Formula & Symmetry & Case & Theory & Remark & Result \\
\hline
H2 adsorbed on Al/Rh-terminated RhAl(110) precovered with 3.0 N(CH3)2 per nm² & - & 1.01 nm² cell & rev-vdW-DF2 & it may split as it lands & net Bader charge on the adsorbate -0.07 e; work function change on adsorption -0.19 eV; highest harmonic wavenumber of the adsorbate 2226 cm-1 \\
gaseous ErC14H19O in the saturated vapor over solid Er2(OtBu)2(C5H5)4 & - & molecular crystal in the P21/c structure, primitive cell of 2 formula units & r2SCAN+rVV10//rev-vdW-DF2 & the same calculation in rev-vdW-DF2 missed its lab check on differences between like compounds; melting and decomposition are ignored; a very soft mode may overstate the entropy and pressure & mole fraction (at the temperature where the vapor pressure is 1 Torr) 0.96 \\
SiI3CH3 adsorbed on Si/Ti-terminated Ti5Si3(0001) & - & - & rev-vdW-DF2 & the program warned about an electronic state; some starts fell apart, so it may be short-lived & shortest bond from adsorbate I to surface Ti 2.90 Å; C-H bond length within the adsorbate 1.10 Å; C-Si bond length within the adsorbate 1.88 Å; longest Si-I bond length within the adsorbate 2.53 Å \\
F/H-terminated GaN(10-10) (one F per surface Ga, one H per surface N) & - & etch step *GaF + *NH + HF(g) + HF(g) → *GaF-F + *NH-H + HF(g) (HF splitting its H-F bond over GaF and NH, with a second HF as the proton's relay), lateral cell size: 0.99 nm² & r2SCAN+rVV10 & the saddle covers only a later part of the step & zero-point correction to the activation barrier (from the adsorbed state) -0.16 eV; zero-point correction to the transition-state energy (relative to the separated reactants) 0.00 eV \\
SiH4* dissociation into SiH3* and H* on Si-terminated NiSi2(111) with 15.6 preadsorbed Ni atoms per nm² & - & periodic surface cell of 1.15 square nanometres & RPBE//rev-vdW-DF2 & - & activation barrier from the adsorbed reactant 0.12 eV; reverse activation barrier from the separately adsorbed products 0.23 eV; energy of the transition state relative to the gas-phase reactant -0.80 eV \\
β-Si3N4 (0001) surface with NH2 and NH densities of 6.0 and 6.0 nm⁻², respectively & - & reaction N-Si(SiCl3)Cl2* + NH3 → N-Si(SiCl3)Cl(NH2)* + HCl (co-reactant's ligand exchange; following N-H* + Si2Cl6 → N-Si(SiCl3)Cl2* + HCl; the grafted Si is bonded to one NH of the surface; SiCl3 = trichlorosilyl), 1.50 nm² simulation cell & ωB97M-V//r2SCAN+rVV10 & r2SCAN+rVV10 missed its lab check on barriers; the saddle may be that of another motion & activation barrier (largest rise from a minimum to a saddle) 0.74 eV; transition-state energy (relative to the separated reactants) 0.20 eV \\
Y2Si2O7 glass & - & reaction Si-O + HF → Si-F + H-O of one molecule with one Si-O bond, single site picked for low TS energy, d(Si–O) = 1.57 Å, attacked Si coordination 4 O, leaving O coordination 1 Si + 2 Y, angles to the bond at that O = 125°, 140° & r2SCAN+rVV10 & a learned potential made the glass; other bonds change too; the attacked bond doesn't fully break & zero-point correction to the reaction energy (from the free gas and the empty glass) 0.11 eV \\
non-crystalline In-Ga oxide of metal composition In:Ga = 1:5 & - & Ga atom (bonded to 5 O; 3.69 Å from the defect) at an O vacancy (charge +2; the missing O was bonded to 3 Ga; nearest metals Ga at 1.8 Å, Ga at 1.9 Å, Ga at 3.3 Å, Ga at 3.5 Å and Ga at 3.6 Å) & LAK on r2SCAN geometries & such values missed their lab check; a learned potential made the glass; includes a lasting rearrangement of the glass & quadrupole coupling C_Q of ⁷¹Ga 21.8 MHz \\
a-In–Ga–Zn–O with cation ratio In:Ga:Zn = 2:1:3 & - & Ga atom (bonded to 4 O at 1.82 to 1.87 Å), no defects, quench #3 & HSE06 on r2SCAN geometries & such values missed their lab check; a learned potential made the glass & quadrupole coupling C_Q of ⁷¹Ga -14.6 MHz \\
Si32P4O74 supercell representing PSG with Si/P = 8 & - & reaction P=O + HCl → P(Cl)-OH of one molecule with one P=O bond, at one typical double bond, 1.45 Å long, between O bonded to 1 P in all and the attacked P, whose O ligands lie at 1.45, 1.57, 1.58 and 1.58 Å & r2SCAN on r2SCAN+rVV10 geometries & not checked against measurements; the glass is a bond-switching model & energy of the molecule beside the bond before it reacts (relative to the free gas and the empty glass) 0.09 eV \\
surface reaction HCOOH_ads → HCOO_ads + H_ads on Ru(0001) with 5.9 × 10¹⁴ cm⁻² of preadsorbed Cl & - & periodic surface cell of 1.02 square nanometres & r2SCAN+rVV10//rev-vdW-DF2 & the same calculation in rev-vdW-DF2 missed its lab check on clean surfaces' barriers; any barrier to entering the layer is left out & energy of the transition state relative to the gas-phase reactant -0.59 eV \\
O interstitial (O_i) near the interface, m-HfO2(001) on a-SiO2 & - & 5.5 Å from interface 1 in a-SiO2, bonded to 1 O for q = +2 and to 2 Si for q = -2 & TASK & one site in one model; includes a wider rearrangement of the stack; the defect moves or rebonds away from this site; not converged with the cell's size; its depth differs with its charge; the same calculation in HSE06 missed its lab check & effective correlation energy U (charge -1) -3.37 eV \\
surface reaction H2* + Cl* → HCl* + H* at the Si-terminated HfSi(210) facet (axis convention b < c < a) & - & - & harmonic transition-state theory on r2SCAN+rVV10//rev-vdW-DF2 & the same calculation in rev-vdW-DF2 missed its lab check on barriers; freeing the products takes more than this barrier; a reactant or product has no intact minimum & log10 of the forward rate constant in s⁻¹ (200 °C, per site at unit coverages) -3.1; log10 of the forward rate constant in s⁻¹ (300 °C, per site at unit coverages) -0.3; log10 of the forward rate constant in s⁻¹ (400 °C, per site at unit coverages) 1.6 \\
clean m-ZrO2(-111) & - & surface Zr atom (bonded to 6 O, and to N of the adsorbate; 0.9 Å below the adsorbate-free surface's top heavy atom) beside intact adsorbed trisilylamine, at a coverage of 0.75/nm² & r2SCAN+rVV10 & at best metastable, as a reacted form is lower & shortest bond length Zr-O 2.07 Å; longest bond length Zr-O 2.23 Å; bond length Zr-N (to the adsorbate) 2.37 Å \\
GaInO4Zn & No. 160 & iron atom occupying an indium lattice site (Fe_In), ordered host, defect charge +1, spin moment 4 μ_B per defect, carrier scattering of phonons omitted, defect density 1E20/cm³, direction-averaged & HSE06 (partly with r2SCAN force constants) + T-matrix and Boltzmann transport & the same calculation in r2SCAN missed its lab check on dopants that give free carriers; the defect's scattering is probably a little low; leaves out scattering by the defect's spin or reorientation; the change in the bonds probably reaches beyond the atoms calculated; the real, disordered material conducts heat much less well & lattice thermal conductivity at 300 K (with only the defect's force-constant change) 21.3 W/(m K) \\
InAlP2 (P-4m2) with a substitutional Be concentration of 6.8×10²⁰/cm³ (6.25% of Al lattice sites) & - & periodically doped ordered alloy, neutral impurities, r2SCAN cell parameters from before doping, excluding SOC & HSE06 on r2SCAN geometries & this method missed its lab check & optical effective mass (undoped host with as many holes in rigid bands) 0.637 m_e; unscreened plasma energy (undoped host with as many holes in rigid bands) 1.21 eV \\
a-In–Ga–Zn–O with cation ratio In:Ga:Zn = 1:1:2 & - & Zn atom (bonded to 5 O; 3.50 Å from the defect) at an O vacancy (charge +2; the missing O was bonded to 2 In and 2 Zn; nearest metals Zn at 1.8 Å, In at 2.3 Å, In at 2.3 Å, Zn at 2.8 Å and Ga at 3.3 Å) & LAK on r2SCAN geometries & such values missed their lab check; a learned potential made the glass & quadrupole coupling C_Q of ⁶⁷Zn -25.5 MHz \\
the reactant complex of the gas-phase protolysis AlH(CH3)Cl + HCl → AlHCl2 + CH4 & - & singlet & PW6B95-D3(BJ)//ωB97X-D3(BJ) & not checked against measurements & enthalpy at 298 K relative to the separated reactants -28.2 kJ/mol \\
BPSG with an atomic ratio B:P:Si = 3:2:14 (modeled as Si28B6P4O75) & - & reaction P-O + HCl → P-Cl + H-O of one molecule with one P-O bond, at one P–O–Si linkage of 122° chosen for a low-energy product, scissile bond 1.58 Å, 4 O around the attacked P, 1 P and 1 Si around the leaving O & PBE0-D3(BJ) on r2SCAN+rVV10 geometries & the glass is a bond-switching model & calculated gap of the cell at Γ (before the molecule comes) 7.63 eV \\
alpha-Al2O3 & - & defect pair of a chlorine atom occupying an oxygen lattice site and an yttrium atom occupying an aluminum lattice site (Cl_O–Y_Al), charge 0, spin 1/2, about C1 symmetry, nucleus: O with 3 Al at 1.80 to 1.91 Å and 1 Y at 2.16 Å, 2.16 Å from the atom with the most spin & r2SCAN on HSE06 geometries & this charge is never the stable one & net spin on the atom (in its Voronoi cell) 0.047 electrons \\
AlN & - & defect pair of a hafnium atom occupying an aluminum lattice site and a hafnium atom occupying an aluminum lattice site (Hf_Al–Hf_Al), charge +1, spin 1/2, about Cs symmetry, nucleus: Hf with 4 N at 2.03 to 2.08 Å, part of the defect and with the most spin, mean of 2 alike & r2SCAN on HSE06 geometries & hardly checked against measurements for such a metal; the orbital term is left out, and may be large; the isotropic part lacks core polarization & isotropic ¹⁷⁷Hf hyperfine coupling a 52.6 MHz; axial ¹⁷⁷Hf hyperfine coupling b (A∥ = a + 2b) 24.6 MHz \\
an O vacancy near the interface of Al2SiO5 on GaN(0001) & - & 2.6 Å into the amorphous Al2SiO5 from interface 1, the Ga face, (0001), of GaN against Al2SiO5, at a site bonded to 2 Si, Fermi level at the VBM of GaN, against O2 molecules & HSE06 hybrid DFT & one site in one model; not converged with the cell's size; not checked against measurements & formation energy (charge +1) 3.34 eV \\
hydroxyl-terminated wurtzite ZnO(0001) with bridging OH at a surface density of 5.6 nm⁻² & - & C atom (in C2H7O3Sn; bonded to 3 H and O; one of 2 alike) of the adsorbed product of the step O-Sn(OMe)3* + H2O → O-Sn(OH)(OMe)2* + MeOH (earlier: Sn(OMe)4 monomer binds at O-H and loses OMe as MeOH), at a coverage of 0.92/nm² & r2SCAN ΔSCF on r2SCAN+rVV10 geometries & its lab check passed, but had no case like this; the slab has an unscreened polarization field; the slab's own field lowers the top's lines by roughly 0.2 eV against the substrate's; the product may have lower forms & core-level C 1s binding energy (from the vacuum level of the adsorbate-free surface, calibrated to one measured line) 289.47 eV \\
ZrO2:Nd (Pca2₁, 6.25% cation-site substitution, 1.56% of O sites vacant for charge balance) & - & epitaxially strained to the (001) plane of the polar phase at -2% biaxial strain, in its own lowest-energy orientation, single Zr30Nd2O63 SQS & HSE06 on r2SCAN+rVV10 geometries & not checked against measurements; 4f levels left out & highest filled level relative to the polar Pca21 film's (aligned at the anions) -0.06 eV; lowest empty level relative to the polar Pca21 film's (aligned at the anions) -0.05 eV \\
zinc-blende InP & F-43m & C on In's site, charge -1, C relaxed off the site, no free-carrier scattering, 1e20 defects/cm³ & PBEsol (partly with r2SCAN force constants) + T-matrix and Boltzmann transport & the same calculation in r2SCAN missed its lab check on dopants that give free carriers; rough, as its electronic state depends on the k-points; the force constants are rough & mean phonon-defect scattering rate from the mass change alone (0.5 THz) 0.045 ns⁻¹; mean phonon-defect scattering rate from the mass change alone (1 THz) 0.80 ns⁻¹; mean phonon-defect scattering rate from the mass change alone (1.5 THz) 5.5 ns⁻¹; mean phonon-defect scattering rate from the mass change alone (2 THz) 27 ns⁻¹; mean phonon-defect scattering rate from the mass change alone (3 THz) 210 ns⁻¹ \\
Hf0.5Zr0.5O2 (orthorhombic, (100) orientation) on SiO2 (amorphous) & - & Zr atom (bonded to 6 O at 2.07 to 2.59 Å; 2.0 Å from the defect's centre; 6.1 Å into the orthorhombic Hf0.5Zr0.5O2 from the interface) at an O vacancy (charge -2; 4.5 Å into the orthorhombic Hf0.5Zr0.5O2 from the interface) in a stack & PBEsol ΔSCF on HSE06 geometries & atoms' shifts narrowly missed their lab check; one small model of the interface; the alloy is an ordered stand-in & core-level Zr 3d binding-energy shift (relative to the mean line inside the orthorhombic Hf0.5Zr0.5O2 without the defect) -1.93 eV; initial-state part of the Zr 3d shift (relative to the mean line inside the orthorhombic Hf0.5Zr0.5O2 without the defect) -1.02 eV; final-state (screening) part of the Zr 3d shift (relative to the mean line inside the orthorhombic Hf0.5Zr0.5O2 without the defect) -0.91 eV \\
otherwise unpassivated GaSb(110) surface & - & reaction CH3* → CH2* + H* (decomposition of an adsorbed fragment; the group's H moves to a surface Ga atom that is two bonds from its site, and its C atom bonds to a surface Sb atom that is bonded to its site) at two bonded surface atoms (Ga-CH3 and Sb-H), 1.58 nm² simulation cell & transition-state theory on RPBE//r2SCAN+rVV10 & r2SCAN+rVV10 missed its lab check on barriers; a structure isn't fully relaxed & log10 of the rate constant of crossing the barrier in s⁻¹ (400 °C) -9.5; log10 of the rate constant of crossing the barrier in s⁻¹ (550 °C) -5.4; log10 of the rate constant of crossing the barrier in s⁻¹ (700 °C) -2.5 \\
normal Si-N bond near the interface of a nitrided SiO2 layer on the polar faces of 4H-SiC & - & 0.3 Å into the amorphous SiO2 from interface 1, the Si face, (0001), of 4H-SiC against nitrided SiO2, total charge 0, reaction: Si-N + HF → Si-F + H-N & r2SCAN meta-GGA & one path at one site in one model; an end point may not be fully relaxed; more than one step, with one saddle converged; the path dips below its start; not checked against measurements & forward barrier 1.22 eV \\
hexagonal La2O3 & P-3m1 & Cu on La's site, charge 0, atom: O with 3 La at 2.27 to 2.33 Å, 2.5 Å from the defect & r2SCAN ΔSCF & such values missed their lab check & core-level O 1s binding-energy shift (relative to the same site in the perfect crystal) -0.47 eV; core-level O 1s binding-energy shift (relative to the mean over O's sites in the perfect crystal) -0.34 eV; initial-state part of the O 1s shift (relative to the same site in the perfect crystal) -0.44 eV; final-state (screening) part of the O 1s shift (relative to the same site in the perfect crystal) -0.03 eV \\
pristine tantalum (110) substrate & - & surface Ta atom (bonded to 10 Ta, and to O of the adsorbate; 0.1 Å above the adsorbate-free surface's top heavy atom; Ta-Ta 2.85 to 3.39 Å, Ta-adsorbate O 2.09 Å) beside intact adsorbed hexafluoroacetylacetone (enol), at a coverage of 0.81/nm² & RPBE ΔSCF on r2SCAN+rVV10 geometries & its lab check passed, but had no case like this & core-level Ta 4f7/2 binding energy (from the Fermi level, calibrated to one measured line) 22.45 eV; core-level Ta 4f7/2 binding-energy shift (relative to the substrate's own line) 0.89 eV \\
InF3 + GeH4 → InHF2 + GeH3F (gas-phase ligand exchange) & - & - & ωB97M-V//ωB97X-D3(BJ) & not checked against measurements & reaction enthalpy at 298 K -40.4 kJ/mol; Gibbs energy of reaction at 100 °C and 1 bar -47.2 kJ/mol; Gibbs energy of reaction at 200 °C and 1 bar -49.3 kJ/mol; Gibbs energy of reaction at 300 °C and 1 bar -51.4 kJ/mol; Gibbs energy of reaction at 400 °C and 1 bar -53.7 kJ/mol \\
BaF2 & No. 225 & CaF2-type, under pure shear stress on (001) along [110] & RPBE & not checked against measurements; in r2SCAN an instability sets in before the peak & engineering shear strain at the peak stress 24.5 % \\